With DFT-PBEsol, we obtain for ZrPtSi$_2$ (100) in No. 31 (d$_{slab}$ = 6.1 Å) a DOS within ~0.2 eV of E$_F$ of 0.505 states/eV per atom.
With revPBE, we obtain for the (0001) surface of α-Zr in P63/mmc (10.3 Å film) a DOS within ~0.2 eV of E$_F$ of 1.582 states/eV per atom.
Calculations on the (110) surface of RuNiAl3 in I4mm (8.6 Å film) with DFT-PBEsol yield a DOS within ~0.2 eV of E$_F$ of 0.443 states/eV per atom.
Calculations on B1 HfN (001) (d$_{slab}$ = 13.5 Å) with BLYP yield a DOS within ~0.2 eV of E$_F$ of 0.275 states/eV per atom.
Calculations on a (001) film of NiSi (about 11 Å thick) with optB86b-vdW yield a DOS within ~0.2 eV of E$_F$ of 0.378 states/eV per atom.
With DFT (LDA), we obtain for RuCoAl$_2$ (100) in No. 4 (d$_{slab}$ = 9.3 Å) a DOS within ~0.2 eV of E$_F$ of 1.232 states/eV per atom.
With optB88-vdW, we obtain for Heusler NbRu$_2$Al (110) (d$_{slab}$ = 6.5 Å) a DOS within ~0.2 eV of E$_F$ of 0.765 states/eV per atom.
Calculations on the (111) surface of AcH2 in Fm-3m (16.9 Å film) with DFT (LDA) yield a DOS within ~0.2 eV of E$_F$ of 0.263 states/eV per atom.
Calculations on ThNiIn (10$\bar{1}$0) in No. 189 (d$_{slab}$ = 18.8 Å) with DFT-r2SCAN yield a DOS within ~0.2 eV of E$_F$ of 0.617 states/eV per atom.
With DFT-PBEsol, we obtain for a film, in (11$\bar{2}$0) orientation, of BaSi$_2$ (thickness of about 10 Å, with substitution of the outermost Ba by Ca) a DOS within ~0.2 eV of E$_F$ of 0.371 states/eV per atom.
Calculations on a film, in (110) orientation, of NiPt (~8 Å thick ({100} of the parent cubic lattice)) with DFT-PBE yield a DOS within ~0.2 eV of E$_F$ of 1.654 states/eV per atom, a spin polarisation of the electronic states near the Fermi level of -53.64 % and a largest local magnetic moment (spin contribution) of 0.789 Bohr magnetons.
Calculations on TiTaRe$_2$ in No. 225 with DFT-PBE yield a DOS within ~0.2 eV of E$_F$ of 0.526 states/eV per atom and a mean magnitude of the group velocity on the Fermi surface of 6.329 10⁵ m/s.
With DFT-PBEsol, we obtain for tetragonal rutile VO$_2$ a DOS within ~0.2 eV of E$_F$ of 0.506 states/eV per atom, a spin polarisation of the electronic states near the Fermi level of 82.94 % and a largest local magnetic moment (spin contribution) of 1.016 Bohr magnetons.
Calculations on ordered PtGe$_{0.5}$Si$_{0.5}$ (010) in No. 26 (d$_{slab}$ = 18.3 Å) with DFT-PBE yield a DOS within ~0.2 eV of E$_F$ of 0.385 states/eV per atom.
With vdW-DF, we obtain for a film, in (001) orientation, of Ir (film thickness ~10 Å) a DOS within ~0.2 eV of E$_F$ of 1.031 states/eV per atom.
Calculations on Th$_2$Al (101) in No. 140 (d$_{slab}$ = 13.5 Å) with DFT-PBEsol yield a DOS within ~0.2 eV of E$_F$ of 1.184 states/eV per atom.
With DFT-r2SCAN, we obtain for the (010) surface of Th2SiGe in Pmc21 (11.7 Å film) a DOS within ~0.2 eV of E$_F$ of 0.839 states/eV per atom.
Calculations on Ta$_3$CN$_2$ (010) in No. 38 (d$_{slab}$ = 13.8 Å) with DFT-PBE yield a DOS within ~0.2 eV of E$_F$ of 0.367 states/eV per atom.
Calculations on a film, in (0001) orientation, of Pb (thickness of about 12 Å, with substitution of the outermost Pb by Ge) with MS2 yield a DOS within ~0.2 eV of E$_F$ of 0.463 states/eV per atom.
With DFT-PBE, we obtain for a film, in (10$\bar{1}$0) orientation, of ordered Ga$_{0.5}$Al$_{0.5}$ (~8 Å thick ({211} of the parent cubic lattice)) (remark: doubtful) a DOS within ~0.2 eV of E$_F$ of 0.411 states/eV per atom.
With DFT-PBEsol, we obtain for Ni$_3$Te$_2$ (010) in No. 11 (d$_{slab}$ = 3.7 Å) a DOS within ~0.2 eV of E$_F$ of 0.838 states/eV per atom.
With DFT-PBEsol, we obtain for the (001) surface of Hf2NbN3 in Cmcm (4.5 Å film) a DOS within ~0.2 eV of E$_F$ of 0.473 states/eV per atom.
Calculations on Hf$_3$NbN$_4$ in No. 12 with DFT-PBE yield a DOS within ~0.2 eV of E$_F$ of 0.329 states/eV per atom.
With DFT-PBEsol, we obtain for VW$_2$Si$_6$ (010) in No. 12 (d$_{slab}$ = 6.7 Å) a DOS within ~0.2 eV of E$_F$ of 0.879 states/eV per atom.